Computed values

H-covered Si(111), reaction BCl3(g) + H* → BCl2* + HCl(g) (exchange with a surface group; the two bonds swap partners) at a surface Si atom, 1.15 nm² cell; transition-state theory on rev-vdW-DF2//r2SCAN+rVV10 (remark: not checked against measurements); log10 of the rate of crossing the barrier in s⁻¹ (from the gas at 1 Torr, per free site, 400 °C): -7.0; log10 of the rate of crossing the barrier in s⁻¹ (from the gas at 1 Torr, per free site, 600 °C): -4.8; log10 of the rate of crossing the barrier in s⁻¹ (from the gas at 1 Torr, per free site, 800 °C): -3.4; log10 of the rate of crossing the barrier in s⁻¹ (from the gas at 1 Torr, per free site, 1000 °C): -2.4; log10 of the rate constant of crossing the barrier in s⁻¹ (from the adsorbed state, 400 °C): 1.7; log10 of the rate constant of crossing the barrier in s⁻¹ (from the adsorbed state, 600 °C): 4.1
α-cristobalite SiO2(101) with 4.9 single silanols per nm², etch step (*O)2HfF2 + H2O(g) → (*O)HfF2(OH) + *OH (H2O breaking the Hf-O back bond; once the site has reacted with 1 HF; Hf in place of the reacting Si atom; the site also has a dative bond to *OH), 1.63 nm² cell; transition-state theory on rev-vdW-DF2//r2SCAN+rVV10 (remark: r2SCAN+rVV10 missed its lab check on barriers); log10 of the rate of crossing the barrier in s⁻¹ (from the gas at 1 Torr, per free site, 250 °C): 1.3; log10 of the rate of crossing the barrier in s⁻¹ (from the gas at 1 Torr, per free site, 600 °C): 1.7; log10 of the rate constant of crossing the barrier in s⁻¹ (from the adsorbed state, 25 °C): -2.4; log10 of the rate constant of crossing the barrier in s⁻¹ (from the adsorbed state, 250 °C): 3.9; log10 of the rate constant of crossing the barrier in s⁻¹ (from the adsorbed state, 600 °C): 7.3